{"formula": "Y4ScRh5", "sg": "P4/mmm", "xc": "DFT-r2SCAN", "position of the reflectivity dip [nm]": 460, "dip reflectivity R_dip [%]": 30}
{"formula": "Cu₄TeSe₂S", "sg": "I4̄", "xc": "DFT-r2SCAN", "position of the reflectivity dip [nm]": 480, "dip reflectivity R_dip [%]": 9}
{"formula": "Ca-Ir-Pt-Ga compound CaIrPtGa₂", "sg": "P4/nmm", "xc": "DFT-r2SCAN", "position of the reflectivity dip [nm]": 720, "dip reflectivity R_dip [%]": 58}
{"formula": "Ta5Ru6In", "sg": "P2/m", "xc": "DFT-r2SCAN", "position of the reflectivity dip [nm]": 690, "dip reflectivity R_dip [%]": 51}
{"formula": "beta-MoB₂", "sg": "R3̄m", "xc": "DFT-r2SCAN", "position of the reflectivity dip [nm]": 460, "dip reflectivity R_dip [%]": 42}
{"formula": "Mg-Ag-Au compound MgAg₆Au₅", "sg": "C2/m", "xc": "DFT-r2SCAN", "position of the reflectivity dip [nm]": 410, "dip reflectivity R_dip [%]": 35}
{"formula": "Fe₄Ir₂AlSi (iron iridium aluminum silicide)", "sg": "P4̄m2", "xc": "DFT-r2SCAN", "position of the reflectivity dip [nm]": 420, "dip reflectivity R_dip [%]": 42}
{"formula": "Sc-Ni-Pt-Zn compound Sc₄Ni₂PtZn", "sg": "R3̄m", "xc": "DFT-r2SCAN", "position of the reflectivity dip [nm]": 420, "dip reflectivity R_dip [%]": 34}
{"formula": "Ti-Nb-Mo-Rh compound TiNbMoRh", "sg": "P4mm", "xc": "DFT-r2SCAN", "position of the reflectivity dip [nm]": 400, "dip reflectivity R_dip [%]": 50}
{"formula": "La₂Cu₃AuGe₄ (lanthanum copper gold germanide)", "sg": "P4̄m2", "xc": "DFT-r2SCAN", "position of the reflectivity dip [nm]": 740, "dip reflectivity R_dip [%]": 48}
{"formula": "TiV₂P (titanium vanadium phosphide)", "sg": "Cmcm", "xc": "DFT-r2SCAN", "position of the reflectivity dip [nm]": 430, "dip reflectivity R_dip [%]": 51}
{"formula": "Sr-Sc-Pt-Al compound SrScPt₂Al", "sg": "I4̄m2", "xc": "DFT-r2SCAN", "position of the reflectivity dip [nm]": 420, "dip reflectivity R_dip [%]": 36}